Computed values

Formula  Symmetry  System  Theory  Computed VBM–CBM gap [eV]
PtAlSi  P4/nmm  on the lattice of PtGaSi  hybrid DFT (HSE06)  0.00
Ga3AlPBi3  Pmm2  on the lattice of Ga3AlPSb3  r²SCAN+D3(BJ)  0.00
CaCuAs  P63/mmc  -  HISS  0.88
Ag4TiTe4  I-42m  -3% biaxial strain in the (110) plane  HISS+SOC  1.55